Crystal & Symmetry & Theory & Result \\
\hline
tetragonal BaCuSeF & P4/nmm, No. 129 & DFT-PBEsol & ε(0) 13.8 \\
monoclinic SrC$_2$ & C2/m, No. 12 & DFT-HSE06 & theoretical smallest valence-to-conduction band gap at the same k-point 4.005 eV \\
tetragonal K$_4$SnPb$_3$Br$_{12}$ & I4/m, No. 87 & MACE-MPA-0+D3(BJ) (machine-learned potential) & average volume per atom 37.5 Å³/atom \\
orthorhombic LaIrPd & Imma, No. 74 & DFT-PBEsol & average volume per atom 18.8 Å³/atom \\